Calculated properties

An added S atom (bonded to 1 Ga at 2.28 Å and 1 In at 2.46 Å with an angle of 110°; 1.0 Å into the In0.5Ga0.5As from the interface) at an As dangling bond (backed by one As, one Ga and one In) with S in place of the As (charge -2; 1.0 Å into the In0.5Ga0.5As from the interface) in a stack of Al2O3 on As-terminated In0.5Ga0.5As(001) was studied in HSE (remark: one small model of the interface; the alloy is an ordered stand-in; includes a wider rearrangement of the stack), where its sulfur partial atomic charge (IAO scheme, ground state) equals -0.44 e.